Calculated properties

DFT-LDA predicts that α-As2Te3 (C2/m) has a calculated energy gap of 0.39 eV. Experimentally, it has a band gap of 1.0 eV (298 K).
BEEF-vdW predicts that C₂HgN₂Te₂ (P2₁/c) has a calculated energy gap of 1.71 eV.
RS-DDH gives SiCl₃ (R-3) (pressure: 6 GPa) a calculated energy gap of 7.10 eV.
HSE12s predicts that BaPt4Au (P-6m2) has a calculated energy gap of 0.00 eV.
r²SCANh gives RbTlPb₂Cl₆ (R3) (lattice fixed to that of KTlPb₂Cl₆) a calculated energy gap of 3.86 eV.
r²SCAN+rVV10 predicts that GeIn₂S₂Te₂ (R3m) (lattice fixed to that of SnIn₂S₂Te₂) has a calculated energy gap of 0.00 eV.
r2SCAN meta-GGA predicts that TaNbWMo₃ (Pm) has a calculated energy gap of 0.00 eV.
HSE06 hybrid DFT predicts that In₂Ga₂P₃Sb (R3m) (lattice fixed to that of In₂Ga₂As₃Sb) has a calculated energy gap of 0.00 eV.